| formula | theory | remark | Rh-F bond length in the transition state (breaking bond) [Å] | length of the forming Al-F bond in the transition state [Å] | magnitude of the imaginary vibrational wavenumber at the saddle point, slab kept rigid [1/cm] | net charge on the adsorbate at the saddle point (Bader partitioning) [e] |
|---|---|---|---|---|---|---|
| Al(C2H5)3 + RhF6 → Al(C2H5)3F + RhF5 reaction with all species adsorbed on Al/Rh-terminated RhAl(110) | rev-vdW-DF2 | the saddle is mainly another motion than the bond's breaking; further bonds break past the saddle | 2.31 | 3.43 | 39 | -1.85 |